DFT results

r²SCAN shifted to the HSE06 gap gives orthorhombic CaTa2N4 in Cmcm, #63 a refractive index at 589 nm (along a) of 3.90, a refractive index at 589 nm (along b) of 3.12 and a refractive index at 589 nm (along c) of 3.31.
r²SCAN+U shifted to the HSE06 gap predicts that triclinic Y5Co2O12 in P1, #1 has a refractive index at 589 nm (at 23° from a) of 2.56, a refractive index at 589 nm (at 24° from c) of 2.80 and a refractive index at 589 nm (nearly perpendicular to the ac plane) of 3.28.
r²SCAN+rVV10 shifted to the HSE06 gap predicts that monoclinic C9H14O5 in P21, #4 has a refractive index at 589 nm (at 32° from c) of 1.56, a refractive index at 589 nm (along b) of 1.57 and a refractive index at 589 nm (at 11° from a) of 1.60.
r²SCAN shifted to the HSE06 gap predicts that monoclinic Ba3Ho2Cu2PtO10 in C2/m, #12 has a refractive index at 589 nm (at 45° from c) of 2.06, a refractive index at 589 nm (along b) of 2.07 and a refractive index at 589 nm (at 29° from a) of 2.20.
r²SCAN+rVV10 shifted to the HSE06 gap gives monoclinic FrRbVSe3 in C2/m, #12 a refractive index at 589 nm (along b) of 2.04, a refractive index at 589 nm (at 14° from a) of 2.30 and a refractive index at 589 nm (at 51° from c) of 2.44.
r²SCAN shifted to the HSE06 gap gives monoclinic YbTcSi2O7 in C2, #5 a refractive index at 589 nm (along b) of 1.01, a refractive index at 589 nm (nearly perpendicular to the ab plane) of 1.94 and a refractive index at 589 nm (at 7° from a) of 1.99.
r²SCAN+rVV10 shifted to the HSE06 gap gives orthorhombic MgCd2Se3 in Imm2, #44 a refractive index at 589 nm (along a) of 2.58, a refractive index at 589 nm (along b) of 2.55 and a refractive index at 589 nm (along c) of 2.54.
r²SCAN shifted to the HSE06 gap gives rhombohedral Mg2(BO3)F in R-3c, #167 a refractive index at 589 nm (across c) of 1.41 and a refractive index at 589 nm (along c) of 1.36.